Computed values

amorphous InGaZnO4 of low density (5.24 g/cm³), O atom (of a hydroxyl; neighbours Ga at 2.00 Å (which has 5 O), In at 2.16 Å (5 O); H at 0.974 Å; 0.97 Å from the defect) at interstitial H (charge -1; as a hydroxyl; nearest metals Ga at 2.5 Å, Ga at 2.7 Å, In at 2.7 Å, Ga at 3.3 Å and Zn at 3.3 Å) / HSE06 on r²SCAN geometries (remark: such values missed their lab check; a learned potential made the glass; metals trap two of the electrons, and in HSE06 such forms are almost never as stable as charge +1; includes a lasting rearrangement of the glass) / ¹⁷O quadrupole coupling constant (C_Q): -6.04 MHz / electric-field-gradient (EFG) asymmetry η: 0.88
amorphous phase of In-Ga-Zn-O with 3:1:2 cation stoichiometry, O atom (bonded to 2 In, 1 Ga and 1 Zn; 3.30 Å from the defect) at an O vacancy holding one H (charge -1; as H on metal; the missing O was bonded to 3 In and 1 Zn; nearest metals In at 1.7 Å, In at 2.1 Å, In at 2.5 Å, In at 2.7 Å and Zn at 3.7 Å) / LAK on r²SCAN geometries (remark: such values missed their lab check; a learned potential made the glass; it may ionize in a larger cell; metals trap two of the electrons, and in HSE06 such forms are almost never as stable as charge +1) / ¹⁷O quadrupole coupling constant (C_Q): 3.08 MHz
amorphous phase of In-Ga-Zn-O with 1:1:4 cation stoichiometry, O atom (bonded to 2 In and 2 Zn; 3.05 Å from the defect) at an O vacancy (charge +2; the missing O was bonded to 1 In, 1 Ga and 1 Zn; nearest metals In at 2.2 Å, Zn at 2.3 Å, Ga at 2.8 Å, Zn at 3.1 Å and Zn at 3.4 Å) / r²SCAN (remark: such values missed their lab check; a learned potential made the glass) / ¹⁷O quadrupole coupling constant (C_Q): 2.27 MHz / electric-field-gradient (EFG) asymmetry η: 0.64
amorphous In-Ga-Zn oxide (In:Ga:Zn = 1:1:2), O atom (bonded to 2 In and 2 Zn; 3.88 Å from the defect) at interstitial H (charge +1; as a hydroxyl; nearest metals Zn at 2.3 Å, Ga at 2.4 Å, Ga at 2.7 Å, Zn at 2.9 Å and Zn at 3.1 Å) / r²SCAN (remark: such values missed their lab check; a learned potential made the glass; includes a lasting rearrangement of the glass) / ¹⁷O quadrupole coupling constant (C_Q): -1.74 MHz / electric-field-gradient (EFG) asymmetry η: 0.77
amorphous phase of In-Ga-Zn-O with 2:2:1 cation stoichiometry, O atom (bonded to 2 Ga and 1 Zn at 1.83 to 1.94 Å), quenched, defect-free, sample ID 2 / r²SCAN (remark: such values missed their lab check; a learned potential made the glass) / ¹⁷O quadrupole coupling constant (C_Q): 5.06 MHz / electric-field-gradient (EFG) asymmetry η: 0.63
amorphous phase of In-Ga-Zn-O with 2:1:1 cation stoichiometry, O atom (bonded to 1 In, 1 Ga and 1 Zn; 2.56 Å from the defect) at interstitial H (charge -1; as H on metal; nearest metals Zn at 1.7 Å, Zn at 1.7 Å, In at 2.5 Å, Ga at 3.0 Å and Zn at 3.2 Å) / LAK on r²SCAN geometries (remark: such values missed their lab check; a learned potential made the glass; usually not the lowest form at this charge) / ¹⁷O quadrupole coupling constant (C_Q): 5.00 MHz